First-principles data

| crystal | symmetry | case | method | aluminum-27 nuclear quadrupole coupling eQV_zz/h [MHz] | η<sub>EFG</sub> | N↑ − N↓ in the atom's Voronoi cell [electrons] | atomic s spin population ρ<sub>s</sub> (PAW sphere) [electrons] | PAW-sphere p spin population of the atom [electrons] | d-orbital spin population in the atom's PAW sphere [electrons] |
|---|---|---|---|---|---|---|---|---|---|
| wurtzite AlN | P63mc | Ti on Al's site next to interstitial H, charge -2, spin 1, about Cs symmetry, nucleus: Al with 4 N at 1.80 to 1.91 Å, 3.15 Å from the atom with the most spin, mean of 2 alike | HSE06 hybrid DFT | -6.39 | 0.53 | 0.009 | 0.003 | 0.003 | 0.001 |